Computed values

the transition state of the gas-phase silylation SiH2I2 + Si2Cl6 → SiHI2SiCl3 + SiHCl3 (singlet path) was studied in ωB97X-D3(BJ), where its r(Si–H) for the bond being formed equals 1.58 angstrom and its forming-bond Si-H Mayer BO equals 0.47.

Within ωB97X-D3(BJ), the gas-phase protolysis SiH2I2 + CH3CH2OH → SiHI2OCH2CH3 + H2 is found to have a Si–H interatomic distance for the bond that reacts in the first reactant of 1.48 angstrom, a Mayer bond order of the reacting Si-H bond in the first reactant of 0.94, a Hirshfeld partial charge on the Si atom of the first reactant of 0.24 e, a second reactant's reacting H–O bond length of 0.96 angstrom and a H–O Mayer bond order in the second reactant (reacting bond) of 0.98.

Within B3LYP-D4/C-PCM, the intermediate in the aqueous cleavage of the Si-H bond of Si(OSiH3)2(SiH3)-H (a cluster model of silicon's native oxide) by NH2O⁻ (3 further explicit waters, etchant at 1 mol/L, associative path; at this point: adduct) is found to have a length of the Si–H bond to the leaving group of 1.499 angstrom.

the first intermediate in the aqueous cleavage of the Si-H bond of Si(SiH3)2(OH)-H (a cluster model of silicon) by water (helped by NH3) (3 further explicit waters, etchant at 1 mol/L, associative path; at this point: adduct) was studied in B3LYP-D4/C-PCM, where its length of the Si–H bond to the leaving group equals 1.487 angstrom.

the vapor-phase conversion of SiH₃N(CH₃)₂ and CF₃ into SiH₂N(CH₃)₂ and CHF₃ by an abstraction mechanism was studied in ωB97X-D3(BJ), where its Si–H interatomic distance for the bond that reacts in the first reactant equals 1.49 angstrom, its Mayer bond order of the reacting Si-H bond in the first reactant equals 0.95 and its Hirshfeld partial charge on the Si atom of the first reactant equals 0.34 e.